{"formula": "WReO6", "sg": "Cmmm", "xc": "PBEsol", "electronic density of states near the Fermi level (within about 0.4 eV) [states/eV per atom]": 0.215}
{"formula": "Au4Ag5Sn3", "sg": "P3m1", "case": "+2.4% biaxial strain in the (0001) plane", "xc": "PBEsol", "electronic density of states near the Fermi level (within about 0.4 eV) [states/eV per atom]": 0.242, "mean biaxial stress (tension positive) [GPa]": 3.750}
{"formula": "trigonal Co4 Fe3 Ni2 Sn3", "sg": "#164", "xc": "PBE", "electronic density of states near the Fermi level (within about 0.4 eV) [states/eV per atom]": 0.936, "spin polarization around the Fermi energy [%]": -53.90, "maximum site-projected spin moment [Bohr magnetons]": 2.950}
{"formula": "trigonal Hf2 O8 Si1 W1", "sg": "#156", "xc": "PBE", "electronic density of states near the Fermi level (within about 0.4 eV) [states/eV per atom]": 0.379}
{"formula": "monoclinic Ag1 Al1 Mo12 Pt2", "sg": "#10", "xc": "LDA", "electronic density of states near the Fermi level (within about 0.4 eV) [states/eV per atom]": 0.847}
{"formula": "trigonal Nb1 Pt3 S1 Se7", "sg": "#156", "xc": "rev-vdW-DF2", "electronic density of states near the Fermi level (within about 0.4 eV) [states/eV per atom]": 0.347}
{"formula": "hexagonal C2 Nb1 Ta1", "sg": "#187", "xc": "PBEsol", "electronic density of states near the Fermi level (within about 0.4 eV) [states/eV per atom]": 0.742}
{"formula": "trigonal Mo1 Nb3 S4 Se4", "sg": "#156", "xc": "r2SCAN", "remark": "doubtful", "electronic density of states near the Fermi level (within about 0.4 eV) [states/eV per atom]": 0.526}
{"formula": "rhombohedral Al4 C5 Hf1 Zr1", "sg": "#160", "case": "(0001) biaxial strain, ε = -1.2%", "xc": "rSCAN", "electronic density of states near the Fermi level (within about 0.4 eV) [states/eV per atom]": 0.139}
{"formula": "trigonal Mo1 Re1 S8 W2", "sg": "#156", "case": "shear strain of +4.5% between the [1-100] and [0001] directions", "xc": "LDA", "electronic density of states near the Fermi level (within about 0.4 eV) [states/eV per atom]": 0.295}
{"formula": "orthorhombic Pd1 S1 Se1", "sg": "#29", "xc": "PBEsol", "remark": "doubtful", "electronic density of states near the Fermi level (within about 0.4 eV) [states/eV per atom]": 0.203}
{"formula": "MnMoN2", "sg": "P-6m2", "case": "at 3 GPa", "xc": "rVV10", "electronic density of states near the Fermi level (within about 0.4 eV) [states/eV per atom]": 0.490, "maximum site-projected spin moment [Bohr magnetons]": 2.095}
{"formula": "BaVO2S", "sg": "Pmm2", "case": "spins alternating (001) planes", "xc": "PBEsol", "electronic density of states near the Fermi level (within about 0.4 eV) [states/eV per atom]": 0.454, "maximum site-projected spin moment [Bohr magnetons]": 0.657, "relative energy vs. FM start [meV per V atom]": 4.75}
{"formula": "trigonal Ge1 Pt1 S2 Se2", "sg": "#156", "case": "(0001) biaxial strain, ε = +1.5%", "xc": "optB88-vdW", "remark": "doubtful: the average over energy may be far from the value at the Fermi level itself, and can even change the other way", "electronic density of states near the Fermi level (within about 0.4 eV) [states/eV per atom]": 0.191}
{"formula": "monoclinic Mo7 N8 W1", "sg": "#8", "case": "(010) biaxial strain, ε = +3%", "xc": "PBE", "electronic density of states near the Fermi level (within about 0.4 eV) [states/eV per atom]": 0.463, "energy relative to the unstrained structure [meV per atom]": 38.24, "mean biaxial stress (tension positive) [GPa]": 19.21}
{"formula": "Ag2CuO3", "sg": "C2/c", "xc": "LDA", "electronic density of states near the Fermi level (within about 0.4 eV) [states/eV per atom]": 0.494}
{"formula": "trigonal Al1 Mn7 Sc4", "sg": "#164", "case": "ε = -3% along [11-20], all other strain components zero", "xc": "r2SCAN", "electronic density of states near the Fermi level (within about 0.4 eV) [states/eV per atom]": 0.980, "energy relative to the unstrained structure [meV per atom]": 10.48, "uniaxial stress (+ tensile, − compressive) [GPa]": -7.885}
{"formula": "cubic Mn1 Te2", "sg": "#205", "xc": "r2SCAN", "electronic density of states near the Fermi level (within about 0.4 eV) [states/eV per atom]": 0.467, "spin polarization around the Fermi energy [%]": 13.86, "maximum site-projected spin moment [Bohr magnetons]": 3.700, "observed": "ordered moment 5 μB (cubic, for Mn, 4.2 K)"}
{"formula": "trigonal N2 Nb1 V1", "sg": "#150", "xc": "PBEsol", "electronic density of states near the Fermi level (within about 0.4 eV) [states/eV per atom]": 0.252}
{"formula": "cubic Ag1 Fe4 In1 O8", "sg": "#216", "xc": "PBEsol", "remark": "not the ground state; doubtful: the average over energy may be far from the value at the Fermi level itself, and can even change the other way", "electronic density of states near the Fermi level (within about 0.4 eV) [states/eV per atom]": 0.861, "spin polarization around the Fermi energy [%]": -4.05}
{"formula": "monoclinic Ge1 Ni4 Si3", "sg": "#4", "xc": "PBE", "electronic density of states near the Fermi level (within about 0.4 eV) [states/eV per atom]": 0.281}
{"formula": "spinel CuCrTiS4", "sg": "#74", "case": "(100) biaxial strain, ε = +1%", "xc": "r2SCAN", "electronic density of states near the Fermi level (within about 0.4 eV) [states/eV per atom]": 0.158, "spin polarization around the Fermi energy [%]": 20.78, "maximum site-projected spin moment [Bohr magnetons]": 2.995, "energy relative to the unstrained structure [meV per atom]": 1.822, "mean biaxial stress (tension positive) [GPa]": 1.769}
{"formula": "HfTi2Mo3N6", "sg": "P3m1", "case": "+0.8% biaxial strain in the (0001) plane", "xc": "r2SCAN", "electronic density of states near the Fermi level (within about 0.4 eV) [states/eV per atom]": 0.395, "energy relative to the unstrained structure [meV per atom]": 2.003, "mean biaxial stress (tension positive) [GPa]": 4.126}
{"formula": "monoclinic Nb3 Se8 Ti1", "sg": "#12", "xc": "LDA", "electronic density of states near the Fermi level (within about 0.4 eV) [states/eV per atom]": 0.644}